MnCuTeO6 (space group Pc) / DFT (r2SCAN) / cell volume per atom: 10 A^3/atom
orthorhombic BeSiN2 / hybrid DFT (HSE06) / theoretical minimum direct band gap: 6.66 eV
Cs2Li2SiO4 (space group P-1), (001) surface / DFT (r2SCAN) / surface energy γ: 0.3 J/m2
L21 TiCo2Si / DFT (r2SCAN) / cell volume per atom: 12 A^3/atom
CaBa2I6 (space group P21/c) / DFT (r2SCAN) / shear modulus G: 7 GPa / Young's modulus: 19 GPa
NiSb2O4 (space group P42/mbc) / the RPA on the spins' coupling (on r²SCAN+U's orbitals) (remark: too small to rank the orders) / E_AFM − E_FM (RPA): -5 meV per magnetic atom
AlMg2AgS4 (space group I-42m) / DFT (r2SCAN) / shear modulus G: 21 GPa / Young's modulus: 58 GPa
Heusler Co2NbAl (space group Fm-3m) / the RPA on formation and cohesion (on r²SCAN's orbitals) / atomisation energy per atom within the random phase approximation (RPA): 5.01 eV atom⁻¹
In4AsP3 (space group Amm2) / r²SCAN+rVV10 / ρ: 4.98 g/cm3 / E_compound − E_competing phases: 4 meV per atom / cohesive energy per atom: 3.39 eV atom⁻¹
(110) chalcopyrite CuBS2 surface / DFT (r2SCAN) / surface energy γ: 0.4 J/m2
post-perovskite Fe2O3 (space group Cmcm) / r²SCAN+U / heat of formation: -1.5 eV atom⁻¹; vs measured: Fe2O3 (R-3c): formation enthalpy = -823 kJ/mol, or -1.71 eV/atom (298 K)
Fe2Sr3O5 (space group Immm), start: r²SCAN+U / spin-polarised G0W0 from r²SCAN+U / energy of the lowest unoccupied d state above the CBM (G0W0 from r2SCAN+U): 1.75 eV
Na2LiCuCO7P (space group P21/m) / r²SCAN+U / cell volume per atom: 11 A^3/atom
chalcopyrite GaAgSe2 (space group I-42d) / the RPA on a reaction (on r²SCAN's orbitals) / energy cost of releasing solid selenium (RPA): 0.80 eV per Se atom
Ga2AgTe3I (space group P1) / derived from r²SCAN and from the RPA on the volume (on r²SCAN's orbitals) / RPA contraction: 3.4 %
antifluorite Li2O / diffusion Monte Carlo on cohesion (with LDA's fixed nodes, against r²SCAN) / DMC correction to the cohesive energy: 0.05 eV atom⁻¹